Calculated properties

formula	space group	case	theory	remark	¹⁷O isotropic hyperfine coupling constant [MHz]	¹⁷O axial hyperfine parameter b with A∥ = a + 2b [MHz]	e²qQ/h for ¹⁷O [MHz]	site spin magnetisation (Voronoi-cell integration) [electrons]
α-quartz SiO2	P3221	N on O's site next to P on Si's site, charge -1, spin 1/2, about C1 symmetry, nucleus: O with 1 Si at 1.60 Å and 1 P at 1.79 Å, 1.79 Å from the atom with the most spin	DD-PBE0 on HSE06 geometries	this charge is never the stable one	-125	-33.1	-5.44	0.198